compound  symmetry  system  theory  remark  highest phonon wavenumber at q = 0 (without LO–TO splitting) [cm-1]
AgGdS₂  R3̄m, #166  -  MACE-MPA-0 (machine-learned potential)  without LO-TO splitting  256
PtPd₃CoRu₅  Pmm2, #25  -  MACE-MPA-0 (machine-learned potential)  without LO-TO splitting  194
iron diboride (FeB₂)  P6/mmm, #191  lattice fixed to that of TaB₂  GGA-PBEsol  without LO-TO splitting  498
GaBP₂  P4̄m2, #115  -  GGA-PBEsol  without LO-TO splitting  677
CdZn7Te8  P3m1  -  MACE-MPA-0 (machine-learned potential)  without LO-TO splitting  182
CuNiCoAl  Pmmm, #47  -  SevenNet-0 (machine-learned potential)  doubtful: it relaxed to a cell whose proportions differ from the given one's by over 8%; without LO-TO splitting  299
SiSn  P6₃mc, #186  +1% equibiaxial strain in (0001)  PET-OMAD-S (machine-learned potential)  without LO-TO splitting  333
CuTi₄Te₈  F4̄3m, #216  -  PET-OMat-S (machine-learned potential)  without LO-TO splitting  242
CoNiW2P4  P-3m1  -  SevenNet-0 (machine-learned potential)  without LO-TO splitting  338
PbCo₅Ge  P4/mmm, #123  -  MACE-MPA-0 (machine-learned potential)  without LO-TO splitting  270
YBi₂S₄Cl  C2/m, #12  -  GGA-PBEsol  without LO-TO splitting  306
AlPd₂Eu₂  Fdd2, #43  -  PET-OMat-S (machine-learned potential)  without LO-TO splitting  302
Al₅CuFe₄  P4/mmm, #123  -  EAM (force field)  without LO-TO splitting  274
sodium hexafluorohafnate (Na₂HfF₆)  Immm, #71  -  SevenNet-l3i5 (machine-learned potential)  without LO-TO splitting  521
Co3Au7  C2/m  -  EAM (force field)  without LO-TO splitting  181
PbBaGe₂O₆  Fm3̄m, #225  -  GGA-PBEsol  without LO-TO splitting  702